Calculated properties

At the HISS level, antimony substituting for silicon (Sb_Si) in sinoite (Si2N2O) (spin magnetic moments of 0 and 1 μB in charge states +1 and 0, respectively) (remark: such barriers missed their lab check, and real ones can be far lower) shows a classical hole capture barrier at charge 0 from the configuration coordinate diagram of 0.76 eV and a Marcus barrier for hole capture in charge state 0 of 0.46 eV. According to r2SCAN on HSE06 geometries, oxygen substituting for nitrogen next to zirconium substituting for aluminum (O_N–Zr_Al) in w-AlN (charge +1, spin 1/2, about Cs symmetry, nucleus: Zr with 4 N at 2.04 to 2.69 Å and 1 O at 2.20 Å, part of the defect and with the most spin) (remark: hardly checked against measurements for such a metal; much of the isotropic part may be the PAW potential's error; the isotropic part is numerically unsure by about 3 MHz; the orbital term is left out, and may be large; the isotropic part lacks core polarization; in a test radical the isotropic part was over 25% off the all-electron value) has a ⁹¹Zr Fermi contact term A_iso of 95.3 MHz. At the DD-PBE0 on HSE06 geometries level, Ag on Zn's site next to N on O's site in wurtzite ZnO [P63mc] (charge 0, spin 1, about C1 symmetry, nucleus: Ag with 1 N at 2.02 Å and 3 O at 2.15 to 2.25 Å, part of the defect, 2.02 Å from the atom with the most spin) (remark: transition-metal guests' couplings missed their lab check; the ground state is unsure; rough, as it's sensitive to the k-mesh; the orbital term is left out, and may be large) shows a b(¹⁰⁷Ag) (A∥ = a + 2b) of -18.2 MHz. At the PBEsol on r2SCAN+rVV10 geometries level, an isolated slab with 8 metal-atom layers built from bulk ferroelectric Pca21 ZrO2 in the (011) orientation (polarization along c, 1 oxygen ion(s) per 38 Å² cell shifted from the negative face to the positive face) (remark: not checked against measurements; includes the effect of the field from its faces' net charge; the bare film is only metastable; it may have no barrier to the lower form; only metastable) shows an E(film with charges on its faces) − E(bare film), per charge pair of 0.084 eV. At the r2SCAN+rVV10 level, the band of the C-C stretch of CH3 bonded to C (the 3rd highest in wavenumber of 3 such; 2 modes per cell) at the reacting site after the step Si-H* + Mo(NtBu)2(NMe2)2 → Si-Mo(NtBu)2(NMe2)* + HNMe2 on hydrogen-terminated silicon (100)-(2×1) with one hydrogen atom at each end of every dimer (slab model with a cell area of 1.2 nm²) (remark: not checked against measurements; the product may have lower forms) shows an absolute IR intensity A per cell (E-field perpendicular to the surface) of 0.1 km/mol. At the DFT-r2SCAN level, a free-standing (110) slab, 0.7 nm thick, of Nb [#229] (3 atomic planes, ordered array of 6.4 F adatoms per nm² on the upper surface) (remark: this method missed its lab check on elements' work functions) shows a mean work function φ (upper and lower surfaces) of 4.44 eV. At the DD-r2SCAN level, fluorine substituting for oxygen next to germanium substituting for aluminum (F_O–Ge_Al) in alpha-Al2O3 (energetically preferred configuration in each charge state) (remark: the pair may not be bound; not checked against measurements) shows a lowest diagonal component of the elastic dipole tensor in its principal axes, for charge state +2 and a Fermi level at the valence band edge (positive if it swells the crystal) of -1.3 eV, a median eigenvalue of P_ij for q = +2 and E_F = E_v (positive = lattice expansion) of 3.6 eV and a maximum eigenvalue of the elastic dipole tensor P_ij for q = +2 and E_F = E_VBM (positive = expansive) of 17.6 eV. According to RPBE//rev-vdW-DF2, the reaction CoCp(CO)2(g) + 4 O3(g) → Co(s) + 7 CO2(g) + 5/2 H2(g) (remark: this method missed its lab check, putting depositions too far uphill) has a ΔE_el for the reaction of -30.57 eV, a Gibbs reaction energy at 200 °C, all gases at 1 bar each of -33.33 eV, a Gibbs reaction energy at 300 °C, all gases at 1 bar each of -33.86 eV and a Gibbs reaction energy at 400 °C, all gases at 1 bar each of -34.39 eV. At the transition-state theory with Eckart tunneling on PBE0-D3(BJ)//ωB97X-D3(BJ) level, the gas-phase protolysis Rh(acac)(cod) + (CH3)2NNH2 → Rh(CH3N(CH3)NH)(cod) + Hacac (Hacac: acetylacetone (enol), acac: acetylacetonate, cod: 1,5-cyclooctadiene) (remark: the same calculation in ωB97M-V missed its lab check on rates) shows a log10 of the high-pressure-limit rate constant (cm³ molecule⁻¹ s⁻¹) at 100 °C of -27.2, a log10 of the high-pressure-limit rate constant (cm³ molecule⁻¹ s⁻¹) at 200 °C of -24.9, a log10 of the high-pressure-limit rate constant (cm³ molecule⁻¹ s⁻¹) at 300 °C of -23.3 and a log10 of the high-pressure-limit rate constant (cm³ molecule⁻¹ s⁻¹) at 400 °C of -22.2. At the RPBE//rev-vdW-DF2 level, BH3/Mo(321) with 1.8 acac nm⁻² preadsorbed (1.67 nm² cell, acac: acetylacetonate) (remark: the same calculation in rev-vdW-DF2 missed its lab check on clean surfaces; the layer has a lower arrangement that the search missed; the clean surface's cell may differ in width) shows a ΔE_ads relative to the clean surface (positive = weaker adsorption) of -0.12 eV. At the DFT-r2SCAN level, beryllium substituting for gallium next to titanium substituting for gallium (Be_Ga–Ti_Ga) in beta-Ga2O3 [#12] (energetically preferred configuration in each charge state) (remark: its two charges lie on unlike sites or axes; one charge would lose its carrier to a band; not checked against measurements) shows a (0/−1) charge transition level above the VBM of 3.51 eV, a rate of change with pressure of E_T − E_V for the (0/-1) level of 18 meV/GPa and a d(E_C − E_T)/dp, 0/-1 level of 27 meV/GPa. At the DFT-r2SCAN level, GaAs (F-43m) with Ca on 3.12% of the Ga sites (6.9×10²⁰ cm⁻³) (periodic array of neutral dopants, at the undoped r2SCAN lattice) (remark: not checked against measurements) shows a calculated ΔE_g from dopant-induced strain only of -0.122 eV. According to DFT-r2SCAN, niobium substituting for hafnium next to a hydrogen interstitial (Nb_Hf–H_i) in baddeleyite-type HfO2 (energetically preferred configuration in each charge state) (remark: the supercell may bias an open shell's anisotropy; not checked against measurements) has a lowest diagonal component of the elastic dipole tensor in its principal axes, for charge state +1 and a Fermi level at the valence band edge (positive if it swells the crystal) of -3.8 eV, a median eigenvalue of P_ij for q = +1 and E_F = E_v (positive = lattice expansion) of -1.9 eV and a maximum eigenvalue of the elastic dipole tensor P_ij for q = +1 and E_F = E_VBM (positive = expansive) of 2.8 eV. According to r2SCAN+rVV10, the etch step (*Ge)GeH3 + H(g) → *Ge• + GeH4(g) (H• breaking the last Ge-Ge back bond) on Ge(111), with one H on each top Ge atom (1.25 nm² cell) (remark: this method missed its lab check on barriers; no saddle was found; semilocal DFT tends to lower or remove radicals' barriers) has an activation energy referenced to the starting configuration of the path of 0.00 eV and an effective barrier including desorption, defined as the largest rise from any state to a later state of 0.17 eV. According to HSE06 ΔSCF on r2SCAN geometries, an In atom (with a share of the trapped electrons; neighbours O at 2.08, 2.16, 2.24 and 2.33 Å; nearest metal In at 2.91 Å; 1.9 Å from the defect) at an O vacancy with one H 2.5 Å away (charge -1; as H on metal; the missing O was bonded to 2 In, 1 Ga and 1 Zn; the metals nearest to the vacant site are In at 1.8 Å, In at 1.9 Å, Ga at 2.3 Å, Zn at 2.5 Å and Zn at 3.7 Å) in amorphous In-Ga-Zn oxide (In:Ga:Zn = 1:3:2) (remark: not checked against measurements; a learned potential made the glass; metals trap two of the electrons, and in HSE06 such forms are almost never as stable as charge +1; without the cell's charged background, about 0.2 eV higher per unit of positive charge) has an In 3d core-level shift (CLS) from the mean In binding energy in the pristine film of -0.40 eV. According to binary-encounter-Bethe (BEB) theory on G0W0 levels//ωB97X-D3(BJ), gaseous LaCl2(NHtBu) (name: (tert-butylamido)dichlorolanthanum) (remark: not checked against measurements) has a total ionisation cross section σ_ion for 70 eV electrons of 27.0 Å², a total ionisation cross section σ_ion for 100 eV electrons of 25.9 Å², a total ionisation cross section σ_ion for 200 eV electrons of 20.1 Å², a total ionisation cross section σ_ion for 500 eV electrons of 11.6 Å² and a total ionisation cross section σ_ion for 1000 eV electrons of 6.97 Å². At the r2SCAN+rVV10 level, the band of the O-C stretch of CH2 bonded to C and O (mixed with the C-C stretch of CH3 bonded to C; one mode per cell) at the reacting site after the step O-H* + SiMe3(OEt) → O-SiMe2(OEt)* + CH4 on a-SiO2 surface at a coverage of 4.1 OH/nm² (slab model with a cell area of 1.5 nm²) (remark: one small patch, and a learned potential made the glass; the product may have lower forms) shows a bond length averaged over the stretching bonds of 1.445 Å, a Cartesian interatomic force constant along the bond of 16.9 eV/Å² and a participation of the named motion in the band of 37 %. According to rev-vdW-DF2, the band of the symmetric N-H stretch of hydrogen-bonded NH2 bonded to Hf and Si (one mode per cell) at the reacting site after the step N-HfCl3* + N2H4 → N-HfCl2(NHNH2)* + HCl (earlier: HfCl4 binds at N-H and loses Cl as HCl) on (0001) face of beta-Si3N4 carrying 6.0 NH2 sites and 6.0 NH sites per nm² (slab model with a cell area of 1.5 nm²) (remark: not checked against measurements; the product may have lower forms) has an absolute IR intensity A per cell (E-field perpendicular to the surface) of 11 km/mol. According to DD-r2SCAN, arsenic substituting for nitrogen next to boron substituting for gallium (As_N–B_Ga) in α-GaN (spin magnetic moments of 0 and 1 μB in charge states +2 and +1, respectively) (remark: such values missed their lab check) has a vertical emission energy for radiative capture of an electron by the defect in charge state +2 of 1.02 eV and a vertical hole photoionization energy of the defect in charge state +2 of 2.68 eV. At the DFT-HSE06 level, hafnium substituting for indium next to a gallium-site vacancy (Hf_In–V_Ga) in InGaZnO4 [#10] (ordered cation arrangement, at the In site with 6 O nearest neighbours, mean distance 2.19 Å, net magnetization 1 μB in charge state -1 and 0 μB in charge state -2) (remark: the carrier changes its orbital on the way; such barriers missed their lab check, and real ones can be far lower) shows a classical e⁻ capture barrier (CCD curve crossing, q_initial = -1) of 0.02 eV, a Marcus electron-capture barrier, q = -1 of 0.06 eV and a Marcus barrier for hole capture in charge state -2 of 0.02 eV. According to rev-vdW-DF2, the reaction Ir(EtCp)* + O* → Ir* + cyclo[C(CH2CH3)(O)CHCHCHCH]* on Ir(100) (remark: this method missed its lab check; only an estimate, as no saddle converged) has a transition-state energy relative to the separately adsorbed reactants of 2.73 eV. According to r2SCAN+rVV10, a capacitor at V = 0 (film: wurtzite Al0.86B0.14N (0001), both electrodes: TaN (111) with Ta termination) (single-domain film of 8 cation layers, zigzag-chain ordering of the minority cation, NaCl-type TaN coherently strained to the film) (remark: not checked against measurements; an interface reacted) has a zero-field out-of-plane polarisation of the structure at the film centre, referenced to the layered hexagonal structure of 139.0 μC/cm², an electric displacement at the centre of the film of 139.2 μC/cm² and a relative change in out-of-plane lattice spacing from bulk to film center at the same in-plane lattice of 0.1 %. At the HISS level, platinum substituting for silicon (Pt_Si) in zincblende SiC (spin magnetic moments of 1 and 2 μB in charge states +1 and 0, respectively) (remark: the spin is unsure; this method missed its lab check) shows a (+1/0) charge transition level above the VBM of 1.40 eV and a (+1/0) charge transition level below the CBM of 1.35 eV. According to DFT-r2SCAN, a Zn atom (bonded to 4 O; 3.96 Å from the defect) at interstitial H (charge -1; as a hydroxyl; nearest metals In at 2.5 Å, Zn at 2.5 Å, Zn at 2.6 Å, Zn at 2.6 Å and Zn at 2.7 Å) in amorphous In-Zn oxide (In:Zn = 1:3) (remark: not checked against measurements; a learned potential made the glass; it may ionize in a larger cell; metals trap two of the electrons, and in HSE06 such forms are almost never as stable as charge +1; includes a lasting rearrangement of the glass; without the cell's charged background, about 0.2 eV higher per unit of positive charge; with the core hole its sign may differ) has an initial-state ΔBE(Zn 1s) vs. the Zn mean in the defect-free film of 0.23 eV and a Zn 1s binding energy shift without final-state effects, relative to the same atom in the absence of the defect of 0.36 eV. At the DFT-HSE06 level, carbon substituting for oxygen (C_O) in bixbyite In2O3 (total spin moment of 1 μB in the +5 charge state and 0 μB in the +4 charge state, with a metastable structure in the +4 charge state) (remark: it has rearranged away from the named sites; one charge is never the lowest (negative U); the same atoms are lower as another defect; an unsure charge correction; the host also self-traps holes; such barriers missed their lab check, and real ones can be far lower) shows a classical hole capture barrier at charge +4 from the configuration coordinate diagram of 0.10 eV. According to LAK on r2SCAN geometries, a Zn atom (bonded to 4 O; 2.49 Å from the defect) at an O vacancy (charge +2; the missing O was bonded to 4 Zn; nearest metals Zn at 2.0 Å, Zn at 2.1 Å, Zn at 2.3 Å, Zn at 2.5 Å and Zn at 3.5 Å) in amorphous In-Zn oxide (In:Zn = 1:2) (remark: such values missed their lab check; a learned potential made the glass; includes a lasting rearrangement of the glass; the sign means little, as η is near 1) has a ⁶⁷Zn NQCC (C_Q) of -21.4 MHz. At the LAK on r2SCAN geometries level, an H atom (neighbours Zn at 1.62 Å (which has 3 O), In at 2.00 Å (5 O); nearest O at 2.62 and 2.86 Å) at an O vacancy holding one H (charge 0; as H on metal; the missing O was bonded to 2 In and 2 Zn; nearest metals Zn at 1.8 Å, In at 2.1 Å, Zn at 2.5 Å, In at 2.5 Å and Zn at 3.7 Å) in amorphous phase of In-Ga-Zn-O with 3:1:1 cation stoichiometry (remark: a learned potential made the glass; it may ionize in a larger cell; this form is never the stable one in HSE06) shows a s-projected atomic spin population (PAW sphere) of 0.006 electrons. At the TASK on r2SCAN geometries level, W-substituted cubic SrTiO3 (Pm-3m) ([W] = 1.0×10²¹ cm⁻³, 6.25% of Ti sites) (neutral dopants in a periodic supercell, undoped r2SCAN lattice parameters, without SOC) (remark: not checked against measurements) shows an energy of the lowest split conduction-band-edge level in the doped crystal relative to the undoped edge of -0.038 eV, a spectral weight (split conduction band edge, lowest level) of 79 %, an energy of the second-lowest split conduction-band-edge level in the doped crystal relative to the undoped edge of 0.190 eV and a spectral weight of the second-lowest sublevel of the split CBM of 18 %. At the r2SCAN+rVV10 level, a 3-atom Sb cluster on θ-TaN(0001) with a full layer of NH in the sites of the next N (no chemical reaction with the support) (remark: this method missed its lab check; the program warned about an electronic state; the slab's magnetism may be an artefact; an idealized termination) shows an E_upright/heaped − E_flat of 0.22 eV. According to HISS, N on Si's site near the interface of pseudomorphic Si0.75Ge0.25 on Si(001) (depth 2.4 Å in Si0.75Ge0.25 from interface 1, 4 Si nearest neighbours) (remark: one site in one model; shallow levels aren't counted) has a most stable defect charge state with the Fermi energy at the valence-band maximum of Si0.75Ge0.25 of 1 e and a stable charge state at the CBM of Si0.75Ge0.25 of -1 e. According to LAK on r2SCAN geometries, an O atom (bonded to 3 In and 1 Zn; 2.80 Å from the defect) at an O vacancy with one H 3.7 Å away (charge -1; as H on metal; the missing O was bonded to 1 In and 2 Zn; the metals nearest to the vacant site are Zn at 1.7 Å, In at 1.8 Å, Zn at 1.8 Å, Zn at 3.0 Å and In at 3.4 Å) in amorphous In-Zn oxide (In:Zn = 2:1) (remark: such values missed their lab check; a learned potential made the glass; it may ionize in a larger cell; metals trap two of the electrons, and in HSE06 such forms are almost never as stable as charge +1) has a ¹⁷O quadrupolar coupling constant C_Q of -2.18 MHz. At the HISS level, nitrogen substituting for oxygen (N_O) in hexagonal La2O3 [#164] (total spin moment of 1 μB in the +4 charge state and 2 μB in the +3 charge state, with a metastable structure in the +4 charge state) (remark: may be a broken-symmetry spin state; one charge is never the lowest (negative U); such values missed their lab check) shows a vertical emission energy for radiative capture of an electron by the defect in charge state +4 of 4.02 eV.